Compound	Symmetry	System	Theory	Remark	Result
Mg and Sn co-doped wurtzite GaN (25% and 25% of cation sites, respectively)	-	no applied stress, one SQS realization with cell contents Ga₂₄Mg₁₂Sn₁₂N₄₈	GGA-PBEsol	not checked against measurements	lattice constant a 3.308 Å; lattice constant c 5.330 Å
Au₅Sr	P6/mmm	r²SCAN geometry	HSE06 + Boltzmann transport with a constant mean free path	the same calculation in r2SCAN missed its lab check	ordinary weak-field Hall coefficient at 295 K (negative if electron-like) (field along a) -2.35 ×10⁻¹⁰ m³/C; ordinary weak-field Hall coefficient at 295 K (negative if electron-like) (field along c) -4.62 ×10⁻¹⁰ m³/C; ordinary weak-field Hall coefficient at 295 K (negative if electron-like) (averaged over directions) -3.11 ×10⁻¹⁰ m³/C
neutral Nb atom interacting with a neutral Tc atom in vacuum	-	lowest electronic state found, relative to the separated-atom limit	scalar-relativistic CCSD(T)	not checked against measurements	interaction energy (0.45 Å apart) 3563.2 eV; interaction energy (0.5 Å apart) 2563.4 eV; interaction energy (0.6 Å apart) 1442.0 eV; interaction energy (0.7 Å apart) 861.1 eV; interaction energy (0.8 Å apart) 515.2 eV; interaction energy (0.9 Å apart) 302.3 eV
the gas-phase dissociative electron attachment e⁻ + PhCF3 → C7H5F2 (SMILES F[C](F)c1ccccc1) + F⁻	-	parent molecule: trifluoromethylbenzene	B2GP-PLYP-D3(BJ)//ωB97X-D3(BJ)	not checked against measurements; spin-contaminated	thermochemical threshold energy at 0 K 1.79 eV
4H-SiC	P63mc	Au on C's site, 4H polytype, hexagonal (h) C site, charge +1, no free-carrier scattering, averaged over directions	r2SCAN + T-matrix and Boltzmann transport	this method missed its lab check on dopants that give free carriers; the defect's scattering is probably a little low	lattice thermal conductivity at 300 K (1e17 defects/cm³) 424 W/(m K); lattice thermal conductivity at 300 K (1e18 defects/cm³) 388 W/(m K); lattice thermal conductivity at 300 K (1e19 defects/cm³) 248 W/(m K); lattice thermal conductivity at 300 K (1e20 defects/cm³) 78.7 W/(m K)
CH₃N(CH₃)CH₂CHN(CH)CH₃(ads) → CH₃N(CH₃)CH₂CHN(C)CH₃(ads) + H(ads) on CoAl(110) with mixed Al/Co termination	-	-	RPBE//rev-vdW-DF2	not checked against measurements	reaction energy (each species adsorbed separately) -0.45 eV
m-HfO₂	-	Na at the Hf position, spin state with total moment 3 μB for defect charge +2 and 2 μB for defect charge +1	HSE	the spin is unsure; the same atoms are lower as another defect	mass-weighted displacement ΔQ between the charge states (+2/+1) 3.37 amu^½ Å; largest displacement of an atom between the charge states (+2/+1) 0.20 Å
CH3NHCCH2 adsorbed on Ru(0001)	-	-	r2SCAN+rVV10//rev-vdW-DF2	the same calculation in rev-vdW-DF2 missed its lab check	formation energy (against CH4(g), NH3(g) and H2(g)) 2.00 eV
bilayer of H-MoSTe (S-Mo-Te from the bottom) on MoSe2 sliding from AbA BaB to AbA CbC stacking	-	stacking notation starts at the bottom, capitals mark anions, common in-plane lattice imposed on the layers	LDA	not checked against measurements	lattice constant 3.268 Å; change in the electrostatic potential step (vacuum above minus below) -61.0 mV; switchable 2D polarization (half the magnitude of the change in the vertical dipole per area) 0.270 pC/m; sliding barrier (out of AbA BaB stacking) 24.82 meV per unit cell; sliding barrier per area (out of AbA BaB stacking) 2.684 meV/Å²; sliding barrier (out of AbA CbC stacking) 11.20 meV per unit cell
uncovered (110) face of tungsten	-	F atom (in F5W; bonded to W) of the adsorbed product of the step WF6 → WF5* + F*, adsorbed at a surface density of 0.88 × 10¹⁴ per cm²	PBEsol ΔSCF on r2SCAN+rVV10 geometries	its lab check passed, but had no case like this; the product may have lower forms	core-level F 1s binding energy (from the Fermi level, calibrated to one measured line) 683.22 eV
the gas-phase dissociation InF2Cl → InFCl + F	-	-	ωB97M-V//ωB97X-D3(BJ)	not checked against measurements	bond dissociation energy at 0 K 4.43 eV
+2 charge state of a peroxide created by self-trapping of holes in a-Ga-Zn-O (Ga-to-Zn ratio of 2 to 1)	-	within a few Å of a VBM O site, initial bond lengths: O–Ga 1.82 Å, O–Zn 1.90 and 1.94 Å	HISS	a learned potential made the glass; not checked against measurements, and a related check on crystals missed; a single hole may be bound too weakly; one site in one model; a lower form of another sort isn't counted	effective correlation energy U -1.59 eV
baddeleyite (ZrO₂)	-	oxygen–zirconium divacancy, charge -3, spin 1/2, on the O site with 3 Zr at a mean 2.09 Å, about C1 symmetry, nucleus: Zr with 7 O at 2.06 to 2.28 Å, 3.39 Å from the atom with the most spin	PBEsol on HSE06 geometries	not checked against measurements	quadrupole coupling eQVzz/h of ⁹¹Zr -25.5 MHz
low quartz (SiO₂)	-	C at the O position next to C at the O position, charge +1, spin 1/2, about C1 symmetry, nucleus: Si with 2 O at 1.57 Å and 2 C at 1.82 to 1.87 Å, 1.87 Å from the atom with the most spin	HSE	this charge is never the stable one	net spin on the atom (in its Voronoi cell) 0.216 electrons; net s spin on the atom (in its PAW sphere) 0.001 electrons; net p spin on the atom (in its PAW sphere) 0.100 electrons; net d spin on the atom (in its PAW sphere) 0.034 electrons
gaseous ClF2	-	name: chlorine difluoride	ωB97X-D3(BJ)	-	Cl-F distance (center to ligand) 1.702 Å; F-Cl-F angle 153 degrees
aqueous half-reaction [MoO2F(OH)(H2O)2] + e⁻ ⇌ [MoOF(OH)3]⁻ + H2O	-	-	ωB97M-V/SMD//B3LYP-D4 with no outer waters and a literature proton hydration energy	this method missed its lab check; the method's mean absolute error on like measurements is 0.49 V	standard reduction potential vs SHE 0.25 V
bare Ir(111)	-	reaction Ru(tmm)(CO)3 → C7H5O3Ru* + H* (by C-H scission; Ru(tmm)(CO)3 = tricarbonyl(trimethylenemethane)ruthenium), 1.02 nm² cell, gas at 10 Pa	transition-state theory on r2SCAN+rVV10	this method missed its lab check on sticking probabilities; with estimated vibrations	log10 of the reverse rate constant in s⁻¹ (250 °C) 9.3; log10 of the reaction probability per collision (250 °C) 0.0
amorphous WO3 with 4.1 OH per nm² (a model of tungsten's native oxide)	-	bis(tert-butylimido)bis(dimethylamido)molybdenum adsorbed, 1.46 nm² cell, gas at 10 Pa	transition-state theory on HSE06-D3(BJ)//r2SCAN+rVV10	not checked against measurements; one patch of a glass that a learned potential made	log10 of the equilibrium fractional coverage by the intact molecule, ignoring reactions (250 °C) -6.5
gas-phase reaction Ti(OiPr)4 + H2 → TiH(OiPr)3 + iPrOH	-	-	ωB97M-V//PBE0-D3(BJ)	not checked against measurements	activation enthalpy at 298 K (one step, from separated reactants) 145.2 kJ/mol; Gibbs energy of activation at 298 K and 1 bar (one step, from separated reactants) 180 kJ/mol; Gibbs energy of activation at 500 K and 1 bar (one step, from separated reactants) 204 kJ/mol; Gibbs energy of activation at 700 K and 1 bar (one step, from separated reactants) 228 kJ/mol
tetragonal (P42/nmc) HfO₂ co-doped with 12.5 at.% La and 6.25 at.% Mo (cation basis)	-	no applied stress, one SQS realization with cell contents Hf₂₆La₄Mo₂O₆₄	r2SCAN+rVV10	the tetragonal cell is distorted, and is tetragonal only on average	mean Bader charge of La 2.16 e; mean Bader charge of Hf 2.73 e; mean Bader charge of Mo 2.85 e; mean Bader charge of O -1.33 e
AlMe2Cl adsorbed on amorphous InGaZnO4 with 6.9 OH per nm²	-	coverage 0.86 per nm², intact	RPBE-D3//r2SCAN+rVV10	not checked against measurements; one small patch, and a learned potential made the glass; the surface is metastable, as it has a lower form; a bond of the surface opens	adsorption energy (against half a free [AlMe2Cl]2 molecule) -1.28 eV
the aqueous cleavage of the Si-O bond of Si(OH)F2-OSiH3 (a cluster model of SiO2) by F⁻	-	2 further explicit waters, etchant at 1 mol/L, an alternative to the lowest path found, associative path	PBE0-D3(BJ)/SMD//B3LYP-D4	this method missed its lab check	Gibbs energy barrier at 25 °C (largest rise from the reactants or any minimum reached first) 71.6 kJ/mol
Ge(OH)₃-Cl + H₃O⁺(aq) (acid hydrolysis, Ge–Cl cleavage)	-	1 M etchant, 3 more waters treated explicitly, associative channel	ωB97M-V/SMD//B3LYP-D4	this method missed its lab check; in ωB97M-V/SMD it lies below a neighboring minimum, so is no barrier from that side; probably too high, as the hydronium must stay beside the bond	Gibbs energy of the second transition state relative to the separated reactants (2 H transfers, 25 °C) 69.3 kJ/mol
a-Al₂O₃ with a surface OH coverage of 7.2 per nm²	-	reaction [C4H4N]* + MoO2Cl2 → Cl* + [C4H4N]MoO2Cl at a full inhibitor layer of pyrrole (bound by pyrrole + OH* → C4H4N* + H2O; 2.7 per nm²), supercell area 1.11 nm², p_gas = 10 Pa	transition-state theory on r2SCAN+rVV10	not checked against measurements; one patch of a glass that a learned potential made; the slab has a lower form; with estimated vibrations	log10 of the prefactor of the reaction from the adsorbed state in s⁻¹ (400 °C) 12.7; log10 of the rate constant of the reaction from the adsorbed state in s⁻¹ (400 °C) 2.3
Heusler ZnNi₂Ge	-	(001) single crystal, in-plane transport perpendicular to [110], fully diffuse surface scattering (p = 0)	r2SCAN + a Boltzmann size-effect model	not checked against measurements; its bulk resistivity comes from a calculation that missed its lab check	thin-film resistivity at 295 K (5 nm thick) 24.8 μΩ cm; thin-film resistivity at 295 K (10 nm thick) 19.6 μΩ cm; thin-film resistivity at 295 K (20 nm thick) 16.8 μΩ cm
CoSi₂(111)/3C-SiC(111) coincidence interface (Si/Si termination) containing interstitial F	-	1 solute per 1.10 nm², 9:13 surface unit cell match, twist angle 13.9°, SiC strain 1.5% and 1.5%	r²SCAN	not checked against measurements; an idealized interface, with no sites tried inside the SiC	segregation energy from an interstitial site in bulk CoSi2 (negative if bound) (most stable site) -3.08 eV
interstitial molecular O₂ in amorphous In-Ga-Zn-O with In:Ga:Zn of 1:4:1	-	site by a void, relaxed structure for q = 0: triplet O₂, r(O–In) = 2.62 Å at one end, no O–metal bond at the other	DD-PBE0	a learned potential made the glass; not checked against measurements, and a related check on crystals missed; one site in one model	transition level below conduction band (-1/-2) 1.29 eV
AlAs	-	H interstitial defect	r²SCAN	-	Bader charge of the H atom (defect charge +1) -0.46 e; Bader charge of the H atom (defect charge -1) -0.81 e
BH₂Br* → BH₂* + Br* on Mo(321)	-	-	r2SCAN+rVV10//rev-vdW-DF2	the same calculation in rev-vdW-DF2 missed its lab check	activation barrier from the adsorbed reactant 0.01 eV; energy of the transition state relative to the gas-phase reactant -3.21 eV
ferroelectric Pca2_1 Hf₀.₅Zr₀.₅O₂(001) film sandwiched between Nb(110) electrodes under short-circuit conditions	-	single-domain cation-ordered film of 8 cation layers, sharp interfaces, bcc Nb electrodes strained to the film lattice, P relative to cubic fluorite	r2SCAN+rVV10	not checked against measurements	out-of-plane polarization in the film's middle as a share of the bulk's 98 %
clean GaN(0001̄) with a 2×2 Ga-adatom reconstruction	-	neutral In atom on Ga's site, surface cell area 1.05 nm²	r2SCAN+rVV10	-	Bader charge of the In atom (in an adatom's place) 1.24 e; Bader charge of the In atom (in the second atomic layer) 1.66 e; Bader charge of the In atom (in the fourth atomic layer) 1.58 e; Bader charge of the In atom (in the sixth atomic layer) 1.58 e
gas-phase dissociative ionization e⁻ + RhMeF2 → RhF2⁺ + CH3 + 2 e⁻	-	-	B2GP-PLYP-D3(BJ)//ωB97X-D3(BJ)	not checked against measurements	thermochemical threshold energy at 0 K 12.57 eV